Q: What does r²SCAN give for PdCuAl2 (space group P4/mmm)?
A: The ρλ figure of merit for basal-plane transport is 10.88 10⁻¹⁶ Ω m² and the (ρλ)_c is 11.20 10⁻¹⁶ Ω m².

Q: What does HSE give for CuAu-type CuInS2?
A: The calculated energy gap is 1.2 eV.
As measured, CuInS2 (phase not stated) has a band gap of 1.45 eV (photocathode material).

Q: What does r²SCAN give for rhombohedral CsIrTe2 (cesium iridium telluride) (space group R-3m, #166)?
A: The lowest optical phonon frequency at Γ (imaginary shown as negative) is 50.06 cm^-1, the average high-frequency dielectric constant is 10.87 and the n∞ (orientational average) is 3.296.

Q: What does r²SCAN give for Mg2GeTe4 (space group I-42m)?
A: The lowest optical phonon frequency at Γ (imaginary shown as negative) is 47.36 cm^-1.

Task: estimate the GGA-PBEsol result for tetragonal VWCo2Sb2 (vanadium tungsten cobalt antimonide) (space group P-4m2, #115).
Answer: near-Fermi-level density of states (DOS, window half-width ≈ 0.2 eV) 1.030 states/eV per atom, DOS spin polarization near EF 81.48 % and maximum spin magnetic moment on a single atom 1.963 μ_B

Q: What does HSE give for TaMnRh2 (space group P4/mmm) (remark: doubtful: it relaxed to a cell whose proportions differ from the given one's by over 8%)?
A: The enthalpy of formation is -0.6 eV per atom.

Q: What does mBEEF give for isoferroplatinum (FePt3) (remark: not the ground state)?
A: The magnetization M is 1.1 μ_B/atom.
Experiment gives FePt3 (disordered, Fm-3m) a saturation moment per atom of 1 μB (disordered by plastic deformation, 24.9 at.% Fe).

Q: What does r²SCAN give for cubic Au2ZnGe (gold zinc germanide) (space group Fm-3m, #225)?
A: The enthalpy of formation is 0.1 eV per atom.

Task: estimate the PET-OMat-S (machine-learned potential) result for rhombohedral Cu1 Ge4 S1 Se4 (space group R3m, #160) (remark: without LO-TO splitting).
Answer: highest Γ-point phonon frequency 320 cm^-1

Task: estimate the MS2 result for monoclinic HfZr2S6 (hafnium zirconium sulfide) (space group C2/m, #12).
Answer: calculated energy gap 1.2 eV

Q: What does GGA-PBEsol give for layered LiMoO2 (space group R-3m) (at 2 GPa)?
A: The lowest optical phonon frequency at Γ (imaginary shown as negative) is 272.9 cm^-1.

Q: What does TASK give for trigonal Cs6 O1 Te2 (space group P-3m1, #164)?
A: The electron effective mass is 0.49 mₑ.

Q: What does SevenNet-0 (machine-learned potential) give for tetragonal BaMnAs (barium manganese arsenide) (space group P4/nmm, #129) (remark: doubtful: it relaxed to a cell whose proportions differ from the given one's by over 8%)?
A: The lowest optical phonon frequency at Γ (imaginary shown as negative) is 38.94 cm^-1.

Q: What does r²SCAN+D3(BJ)-ATM give for trigonal InGa2Al3As6 (indium gallium aluminum arsenide) (space group P3m1, #156) (+4.5% isotropic strain within the (0001) plane)?
A: The strain energy is 45.30 meV/atom and the ⟨σ∥⟩ (tension positive) is 6.354 GPa.

Q: What does GGA-PBEsol give for tetragonal YCu2Ga2 intermetallic (space group I4/mmm, #139)?
A: The C33 is 134.5 GPa, the C44 is 56.59 GPa, the isotropically averaged Drude plasma energy is 6.251 eV, the free-carrier plasma energy in the ab plane is 6.598 eV, the Drude plasma energy ħω_p along the c axis is 5.493 eV and the bulk resistivity × MFP, directional mean is 9.789 10⁻¹⁶ Ω m².

Task: estimate the MS1 result for orthorhombic KLi2F3 (potassium lithium fluoride) (space group Immm, #71) (remark: doubtful).
Answer: hole conductivity effective mass (directional harmonic mean) 2.476 mₑ